Calculated properties

Q: What does GGA-PBE give for fcc Au?
A: The density is 18.22 g/cm³, the mean distance to the nearest neighbour is 2.939 Å, the lattice constant a is 4.156 Å and the mean distance from the Au site to its 12 nearest neighbours is 2.939 Å.
Measurements on Au (Fm-3m) find a density of 19.32 g/cm³ (cast) and a = 4.07 Å (fcc, 298 K).